Computed values

Crystal, System, Functional, Remark, Charge-state transition level (0/-) under the CBM [eV], Charge-state transition level (0/-) referenced to the VBM [eV]
N_O defect in amorphous InGaZnO₄, "where the host O atom was bonded to Zn at 2.16 Å and to In at 2.06, 2.21 and 2.24 Å", hybrid DFT (HSE06), "a learned potential made the glass; not checked against measurements, and a related check on crystals missed; a single hole may be bound too weakly; one site in one model; includes a lasting rearrangement of the glass", 1.07, 1.50